rev-vdW-DF2 predicts that Ga2AlAs3 [Imm2, orthorhombic] has a calculated largest energy gap near the Fermi level of 0.505 eV and a calculated energy gap between occupied and unoccupied states of 0.505 eV. DFT (PBE) gives a two-dimensional structure of ordered Al0.5Ga0.5N (remark: doubtful: the cell and its end members may not have kept one structure) a mixing enthalpy ΔH_mix with respect to AlN and GaN in the same 2D structure of 3.665 meV/atom. DFT (PBE) gives SnZnSeTe [R3m, rhombohedral] a D(E) averaged from about 0.4 eV below to about 0.4 eV above E_F of 0.223 states/eV per atom. revPBE gives a BaScO2I(100) slab [Cmcm, orthorhombic] (film 12.1 angstroms in thickness) a VBM depth below vacuum of 5.64 eV.